GGA-PBEsol gives the Cd₃Th (0001) surface in P6₃/mmc (4.9 Å film) (remark: doubtful) a density of states within about 0.2 eV of the Fermi level of 1.320 states/eV per atom.
r²SCAN predicts that the (100) surface of Zr2N in P42/mnm (13.4 Å film) has a density of states within about 0.2 eV of the Fermi level of 0.671 states/eV per atom.
GGA-PBEsol predicts that the ordered MnSi₀.₅Ge₀.₅ (100) surface in P2₁ (13.7 Å film) has a density of states within about 0.2 eV of the Fermi level of 0.631 states/eV per atom, a spin polarisation near the Fermi level of -31.32 % and a largest spin moment on one atom of 2.701 μB.
WC gives rhombohedral Sb in R-3m (remark: doubtful) a density of states within about 0.2 eV of the Fermi level of 0.064 states/eV per atom.
DFT-LDA predicts that a (110) surface slab of AlCu (about 10 Å thick, with Au for the outermost Al) has a density of states within about 0.2 eV of the Fermi level of 0.318 states/eV per atom.
GGA-PBE gives the (11-20) surface of Li2CdSiGe2 in R3m (6.5 Å film) a density of states within about 0.2 eV of the Fermi level of 0.385 states/eV per atom.
GGA-PBEsol predicts that BeGeAs₂ in R3m has a density of states within about 0.2 eV of the Fermi level of 0.060 states/eV per atom.
r²SCAN gives the Al₂GaScP₄ (110) surface in P4/mmm (12.9 Å film) a density of states within about 0.2 eV of the Fermi level of 0.293 states/eV per atom.
optB88-vdW gives a two-dimensional crystal of NbSe₂ in R-3m (2 layers) a density of states within about 0.2 eV of the Fermi level of 0.694 states/eV per atom.
r2SCAN+SOC predicts that the W₃Ge₂Si₄ (100) surface in C2/m (17.9 Å film) has a density of states within about 0.2 eV of the Fermi level of 0.243 states/eV per atom.
GGA-PBEsol predicts that the rutile WO₂ (001) surface (5.3 Å film) has a density of states within about 0.2 eV of the Fermi level of 0.185 states/eV per atom.
DFT-LDA gives the AlMo₃ (010) surface in Immm (8.8 Å film) a density of states within about 0.2 eV of the Fermi level of 0.864 states/eV per atom.
GGA-PBE gives the (001) surface of NbIrGe in Pnma (14.9 Å film) a density of states within about 0.2 eV of the Fermi level of 0.627 states/eV per atom.
GGA-PBE gives a (11-20) surface slab of ordered InP₀.₅Sb₀.₅ (about 8 Å thick (on the ordered crystal's own axes), with As for the outermost P) (remark: doubtful) a density of states within about 0.2 eV of the Fermi level of 0.522 states/eV per atom.
GGA-PBE gives the α-MoSi₂ (001) surface (3.9 Å film) a density of states within about 0.2 eV of the Fermi level of 1.141 states/eV per atom.
WC gives Al₂AgTi in P4/mmm a density of states within about 0.2 eV of the Fermi level of 0.551 states/eV per atom and a mean Fermi velocity of 4.012 10⁵ m/s.